Calculated properties

PBE+U predicts that fluorite TiO2 (Fm-3m, no. 225) (remark: doubtful: it includes the strain energy of another functional's geometry) has an energy per atom referenced to the P6422 structure of 200.8 meV/atom.